Simulation summary

Task: estimate the PBEsol result for the (100) surface of HfSnO4 [Cmmm] (13.6 Å film).
Answer: E_vac − E_CBM 6.03 eV

Q: What does PBEsol give for the Zn3SO2 (1 1 0) surface [Cmc21, #36] (5.1 Å thin film)?
A: The E_vac − E_CBM is 4.24 eV.

Task: estimate the r²SCAN+rVV10 result for a sheet of 2H-SnS2 [P-3m1] (4 layers).
Answer: E_vac − E_CBM 5.20 eV
In experiments on SnS2 (P-3m1), the electron affinity is 4.2 eV.

Task: estimate the PBEsol result for a (100) film of Mg4ZnO5 (about 9 Å thick ({211} on the underlying cubic axes), with Sn for the outermost Mg).
Answer: E_vac − E_CBM 4.45 eV